DFT results

orthorhombic Mn2MgSe3 [No. 63], -1.5% isotropic strain within the (001) plane
functional: PBE
longest Se bond length in the first coordination shell: 2.736 angstrom
lattice strain Δd/d_0 of the (001) planes: 0.945 %

HfSSe [Pm], -1% biaxial strain in the (001) plane
functional: PBE+D3(BJ)
longest Se bond length in the first coordination shell: 2.666 angstrom
lattice strain Δd/d_0 of the (001) planes: 0.383 %

orthorhombic Zn5SSe3Te [No. 44], +0.8% isotropic strain within the (001) plane
functional: PBE
longest Se bond length in the first coordination shell: 2.498 angstrom
lattice strain Δd/d_0 of the (001) planes: -0.913 %

monoclinic W4SeTe7 [No. 6], -1.5% isotropic strain within the (001) plane
functional: PBE+D3(BJ)
longest Se bond length in the first coordination shell: 2.669 angstrom
lattice strain Δd/d_0 of the (001) planes: 2.100 %